Computed values

Compound, Symmetry, Case, Theory, Remark, Energy relative to the P-6m2 structure [meV/atom]
TiCu, R-3m, -, revTPSS, doubtful: it includes the strain energy of another functional's geometry, 3.59
BN, Fmm2, -, rev-vdW-DF2, -, 2.34
L10 TiAl, -, -, WC, doubtful: it includes the strain energy of another functional's geometry, -160.0
TiTa, Pm-3m, -, EAM (force field), -, -9.84
InS, P63/mmc, -, HSE06+D3(BJ), doubtful: it includes the strain energy of another functional's geometry, 1.78
β-GaSe, -, started as P63/mmc, r2SCAN+D3(BJ), -, -0.01
GaS, P63mc, -, PBE+D2, doubtful: it includes the strain energy of another functional's geometry, -0.13
YAgO2, P63/mmc, -, PBE, -, -367.6